Computed values

- hafnium zirconate (Pc, No. 7), lanthanum-vacancy pair (La(Zr)–V(O)), at an O site coordinated by 1 Hf and 2 Zr (mean distance 2.11 Å), magnetic moment 1 μB in charge state +2 and 0 μB in charge state +1: HSE06 (remark: such barriers missed their lab check, and real ones can be far lower) classical electron-capture energy barrier from the crossing of the configuration-coordinate curves, initial charge +2 1.66 eV
- diamond-cubic germanium (Fd-3m, No. 227), boron-vacancy pair (B(Ge)–V(Ge)), spin state with total moment 0 μB for defect charge -1 and 1 μB for defect charge -2: HSE06 (remark: the spin is unsure; the pair isn't bound at some charges; depends on the cell's size; from an extrapolated curve; such barriers missed their lab check, and real ones can be far lower) classical electron-capture energy barrier from the crossing of the configuration-coordinate curves, initial charge -1 0.21 eV
- β-Ga2O3 (C2/m), Ti on Ga's site next to a vacancy of O, on the Ga site with 6 O neighbours at a mean 2.00 Å and the O site with 4 Ga neighbours at a mean 2.01 Å, net spin 0 μB at charge +3 and 1 μB at charge +2: HSE06 (remark: one charge is never the lowest (negative U); the pair isn't bound at some charges; the host also self-traps holes; such barriers missed their lab check, and real ones can be far lower) classical hole-capture energy barrier from the crossing of the configuration-coordinate curves, initial charge +2 0.85 eV, activation barrier for capture of a hole at charge +2, Marcus model 0.73 eV
- hexagonal gallium mononitride, phosphorus-fluorine pair (P(N)–Fᵢ), M_tot = 0 μ_B at q = +3, M_tot = 1 μ_B at q = +2, metastable state at q = +2: HSE06 (remark: it has rearranged away from the named sites; one charge is never the lowest (negative U); from an extrapolated curve; such barriers missed their lab check, and real ones can be far lower) classical electron-capture energy barrier from the crossing of the configuration-coordinate curves, initial charge +3 0.00 eV, activation barrier for capture of an electron at charge +3, Marcus model 0.01 eV, activation barrier for capture of a hole at charge +2, Marcus model 0.46 eV
- c-elemental silicon, gold-sulfur pair (Au(Si)–S(Si)), spin state with total moment 2 μB for defect charge +1 and 1 μB for defect charge 0: DD-r²SCAN (remark: the spin is unsure; from an extrapolated curve; such barriers missed their lab check, and real ones can be far lower) classical electron-capture energy barrier from the crossing of the configuration-coordinate curves, initial charge +1 0.45 eV, classical hole-capture energy barrier from the crossing of the configuration-coordinate curves, initial charge 0 0.21 eV
- wurtzite aluminium nitride, rhenium dopant on an aluminum site, M_tot = 0 μ_B at q = 0, M_tot = 1 μ_B at q = -1, metastable state at q = -1: HISS (remark: from an extrapolated curve; such barriers missed their lab check, and real ones can be far lower) classical electron-capture energy barrier from the crossing of the configuration-coordinate curves, initial charge 0 0.20 eV
- bixbyite In2O3 (Ia-3), C on O's site, net spin 1 μB at charge +5 and 0 μB at charge +4, in a metastable form at charge +4: HISS (remark: it has rearranged away from the named sites; one charge is never the lowest (negative U); the same atoms are lower as another defect; an unsure charge correction; the host also self-traps holes; such barriers missed their lab check, and real ones can be far lower) classical hole-capture energy barrier from the crossing of the configuration-coordinate curves, initial charge +4 0.23 eV
- c-boron nitride, nitrogen on the boron site, spin state with total moment 0 μB for defect charge 0 and 1 μB for defect charge -1: r2SCAN (remark: a lower electronic state was found; such barriers missed their lab check, and real ones can be far lower) classical electron-capture energy barrier from the crossing of the configuration-coordinate curves, initial charge 0 0.22 eV
- indium gallium zinc oxide (P2/m, No. 10), hafnium-vacancy pair (Hf(In)–V(Ga)), cations ordered, In site, first shell of 6 O with mean distance 2.19 Å, m_tot = 1 μB at q = +1 and 2 μB at q = 0, metastable (not lowest-energy) state at q = +1: r2SCAN (remark: may be a broken-symmetry spin state; one charge is never the lowest (negative U); one charge would lose its carrier to a band; such barriers missed their lab check, and real ones can be far lower) classical hole-capture energy barrier from the crossing of the configuration-coordinate curves, initial charge 0 0.16 eV
- theta-aluminum(III) oxide (C2/m, No. 12), vacancy on the aluminum sublattice, at the Al site with 4 O neighbors (average distance 1.77 Å), spin moment 3 μB in the 0 charge state and 2 μB in the -1 charge state: HISS (remark: the spin is unsure; from an extrapolated curve; such barriers missed their lab check, and real ones can be far lower) classical hole-capture energy barrier from the crossing of the configuration-coordinate curves, initial charge -1 0.01 eV
- 4H-carborundum (P6₃mc, No. 186), carbon-carbon pair (Cᵢ–Cᵢ), spin state with total moment 1 μB for defect charge +1 and 0 μB for defect charge 0: r2SCAN (remark: from an extrapolated curve; such barriers missed their lab check, and real ones can be far lower) classical hole-capture energy barrier from the crossing of the configuration-coordinate curves, initial charge 0 0.01 eV
- monoclinic hafnium(IV) oxide, magnesium-titanium pair (Mg(Hf)–Ti(Hf)), spin state with total moment 1 μB for defect charge -1 and 0 μB for defect charge -2: DD-r²SCAN (remark: one charge is never the lowest (negative U); such barriers missed their lab check, and real ones can be far lower) classical electron-capture energy barrier from the crossing of the configuration-coordinate curves, initial charge -1 2.41 eV
- ZB gallium monoarsenide, iridium dopant on a gallium site, spin state with total moment 2 μB for defect charge 0 and 3 μB for defect charge -1: HSE06 (remark: the spin is unsure; such barriers missed their lab check, and real ones can be far lower) classical electron-capture energy barrier from the crossing of the configuration-coordinate curves, initial charge 0 0.24 eV, activation barrier for capture of an electron at charge 0, Marcus model 0.23 eV, activation barrier for capture of a hole at charge -1, Marcus model 0.84 eV
- hexagonal La2O3 (P-3m1), Ni on La's site, net spin 1 μB at charge -2 and 0 μB at charge -3: r2SCAN (remark: it has rearranged away from the named sites; the carrier changes its orbital on the way; such barriers missed their lab check, and real ones can be far lower) classical electron-capture energy barrier from the crossing of the configuration-coordinate curves, initial charge -2 0.06 eV, activation barrier for capture of an electron at charge -2, Marcus model 0.03 eV
- wurtzite zinc monoxide, arsenic dopant on a zinc site, spin state with total moment 1 μB for defect charge +2 and 0 μB for defect charge +1: r2SCAN (remark: one charge is never the lowest (negative U); one vibration describes it poorly; from an extrapolated curve; such barriers missed their lab check, and real ones can be far lower) classical electron-capture energy barrier from the crossing of the configuration-coordinate curves, initial charge +2 0.01 eV, activation barrier for capture of an electron at charge +2, Marcus model 0.00 eV, activation barrier for capture of a hole at charge +1, Marcus model 0.14 eV
- MgO (Fm-3m), Co on Mg's site, net spin 2 μB at charge +1 and 3 μB at charge 0, in a metastable form at charge +1: DD-r²SCAN (remark: a lower electronic state was found; the carrier changes its orbital on the way; from an extrapolated curve; such barriers missed their lab check, and real ones can be far lower) classical hole-capture energy barrier from the crossing of the configuration-coordinate curves, initial charge 0 0.06 eV